Compound; Space group; System; Method; Remark; Result; experimental value
theta-alumina; C2/m; -; DD-PBE0; -; theoretical minimum vertical band gap 8.300 eV; Al2O3 (α (sapphire), R-3c): band gap = 8.8 eV
wolframite-type magnesium molybdate; -; -; LDA+U; doubtful: it includes the strain energy of another functional's geometry; energy relative to the Cmcm phase -94.73 meV per atom; -
AlCo2Ge2; P-3m1; biaxial ε_∥ = +2%, (0001) plane; DFT-HSE06; -; theoretical band gap 0.0 eV; -
cubic AlNaCs2F6; -; (001) in-plane biaxial strain of +2%, no out-of-plane cell relaxation; TASK; -; theoretical band gap 10.4 eV; -
Zn2NaRbSb2; P-3m1; -; DFT (LDA); -; atomic volume 27 A^3/atom; -
Mg3Te2Se; Immm; -; DFT-r2SCAN; -; "length of lattice vector a 4.088 angstrom; b-axis length 5.805 angstrom; cell length c 12.33 angstrom; crystal density 4.622 g/cm³; average nearest-neighbour interatomic distance 2.836 angstrom"; -
GaTaO4 (gallium tantalate); Cmmm; -; DFT-PBEsol; -; electron effective mass m* 0.60 m_e; -
Zr2Rh2AsP; P-4m2; -; PET-MAD-S 1.6 (machine-learned potential); -; atomic volume 18 A^3/atom; -